Hf5Fe3 (P4/mmm)
functional: r2SCAN meta-GGA
minimum hafnium–iron bond distance d_min: 2.70 Å

Fe4RuIr5 (P4/mmm)
functional: r2SCAN meta-GGA
occupation n_3d per Fe atom: 6.5
band center ε_3d − E_F of occupied Fe states: -3.59 eV
occupation n_4d per Ru atom: 7.2
band center ε_4d − E_F of occupied Ru states: -3.29 eV
occupation n_5d per Ir atom: 8.0
band center ε_5d − E_F of occupied Ir states: -3.50 eV

NaNiAsO4 (R-3)
functional: r2SCAN+U
modulus of rigidity: 37.9 GPa
elastic modulus: 98.1 GPa
Poisson's ratio: 0.29
crystal density: 3.92 g cm⁻³
inverse volume compressibility: 79.0 GPa
elastic anisotropy (universal index): 0.53

Zr5Ru6In (Immm)
functional: r2SCAN meta-GGA
400–700 nm absorption cross section per volume of a sphere in water in the small-particle limit: 8.6 μm²/μm³
700–1350 nm absorption cross section per volume of a sphere in water in the small-particle limit: 3.8 μm²/μm³

Li6CuO4 (P42/nmc)
functional: r2SCAN shifted to the HSE06 gap
optical absorption edge at 1 μm⁻¹ (direct transitions only): 3.27 eV
calculated E_onset − E_g: 0.01 eV
optical absorption edge at 10 μm⁻¹ (direct transitions only): 3.29 eV
α at 589 nm (direct transitions only): 0.00 per μm
η_max of an ideal 0.5 μm thick solar cell (direct transitions only): 2.4 %

Cr2Rh3 (I4/mmm)
functional: r2SCAN meta-GGA
remark: metallic, and in good metals electrons carry most of the heat
ratio of bulk modulus to shear modulus: 1.70
speed of sound (longitudinal): 5.95 km s⁻¹
shear wave velocity: 3.41 km s⁻¹
mean sound speed: 3.79 km s⁻¹
θ_Debye: 474 K
minimum lattice contribution to the thermal conductivity: 1.3 W/(m·K)

C4H8ClN3O (P2_1/c)
functional: r2SCAN+rVV10 shifted to the HSE06 gap
index of refraction at 589 nm for light polarized 55° from the c-axis: 1.53
refractive index n_b at 589 nm: 1.74
refractive index for 589 nm light polarised at an angle of 20° to the a-axis: 1.77

Be2Am2GeO7 (P-42_1m)
functional: r2SCAN meta-GGA
occupation n_4p per Ge atom: 1.0
centroid of the occupied Ge 4p PDOS (E_VBM = 0): -6.32 eV
occupation n_2p per O atom: 4.9
centroid of the occupied O 2p PDOS (E_VBM = 0): -4.21 eV

KCl2F8 (I422)
functional: r2SCAN meta-GGA
Cl 3p PDOS at E_F (states/eV/Cl atom): 2.55
F 2p PDOS at E_F (states/eV/F atom): 0.75

CrPd5Cu4 (P4/mmm)
functional: r2SCAN meta-GGA
average Bader volume of Cr: 10.9 Å^3
average Bader volume of Pd: 16.1 Å^3
average Bader volume of Cu: 10.9 Å^3

C10H9N3O2S2 (P-1)
functional: r2SCAN+rVV10
energy above hull (E_hull): 275 meV/atom
cohesive energy (E_coh): 4.88 eV atom⁻¹
crystal density: 1.61 g cm⁻³

La2YCo2B2N3 (I4/mmm)
functional: r2SCAN meta-GGA
bare Drude plasma energy: 2.68 eV
smallest principal value of unscreened ħω_p: 2.13 eV
ħω of the lowest plasmon: 12.93 eV
absorptance averaged over the solar spectrum in the opaque limit: 60 %
VLT (10 nm film): 34 %
hyperbolic bandwidth: 0.00 eV